| formula | symmetry | system | method | remark | result |
|---|---|---|---|---|---|
| monoclinic Sn4MgSe5 | C2/m | arsenic substitutional on selenium (As(Se)) (site 2 of 3), 1 in 15 | DFT (PBEsol) | - | electronic density of states near the Fermi level (within about 0.4 eV) 0.228 states/eV per atom |
| monoclinic KCl2 | C2/m | - | HSE06 hybrid DFT | - | volume per atom 34 Å3/atom |
| cubic InCuAgY | F-43m | - | PET-OMat-S (machine-learned potential) | - | volume per atom 20 Å3/atom |
| CoAg2Al2 | I4mm | (100) surface, 11.8 Å film | vdW-DF2 | doubtful: it includes the strain energy of another functional's geometry | specific surface energy 0.7 J m⁻² |